Simulation summary

crystal & space group & system & method & remark & quadrupole coupling eQVzz/h of ¹⁴N [MHz] & net spin on the atom (in its Voronoi cell) [electrons] \\
\hline
beta-Si3N4 & P63/m & Fe on Si's site, charge +1, spin 5/2, about Cs symmetry, nucleus: N with 2 Si at 1.76 Å and 1 Fe at 2.00 Å, 2.0 Å from the atom with the most spin & r2SCAN on HSE06 geometries & a state with opposed spins is lower; not HSE06's ground state & 2.83 & 0.745 \\